First-principles data

| Formula | System | Method | Remark | Result |
|---|---|---|---|---|
| hydroxylated α-cristobalite SiO2(101) (4.9 OH/nm², single silanols) | etch step (*O)3SiBr + HCl(g) → (*O)3SiCl + HBr(g) (HCl replacing Br), periodic slab with a lateral area of 1.63 nm² | r²SCAN+rVV10 | this method missed its lab check on barriers | intrinsic activation barrier (referenced to the adsorbed reactants) 1.98 eV; TS energy relative to isolated reactants 1.52 eV; reverse barrier from the adsorbed products 1.88 eV |
| Si(001) 2×1 surface without co-adsorbates | reaction Cl* + H* → HCl(g) (recombinative desorption) at neighbouring atoms of two dimers in one row (Si-Cl and Si-H), 2.36 nm² slab cell | r²SCAN+rVV10 | this method missed its lab check on barriers; no saddle was found | E_a 2.80 eV |